Formula	Symmetry	System	Theory	Formation enthalpy [eV]
PtLaAs	No. 194	neutral lanthanum vacancy defect, at the La-rich extreme	DFT-r2SCAN	4.5
W3Sc2Li2TeO16	No. 3	neutral oxygen vacancy defect, at the O-rich extreme	DFT-r2SCAN	2.2
In2Si2O7	C2/m	neutral O vacancy, O-rich	DFT-HSE06	5.2
BaLuAgTe3	Cmcm	neutral Te vacancy, Te-rich	r²SCAN+rVV10	2.4
In3AgTeSe4	No. 1	neutral silver vacancy defect, at the Ag-rich extreme	r²SCAN+rVV10	1.0
RhPtO4	No. 10	neutral oxygen vacancy defect, at the O-rich extreme	DFT-r2SCAN	2.7
Mo5Ti15N19	No. 83	neutral nitrogen vacancy defect, at the N-rich extreme	DFT-r2SCAN	0.9
VLiSiS3	No. 162	neutral vanadium vacancy defect, at the V-rich extreme	r²SCAN+rVV10	2.9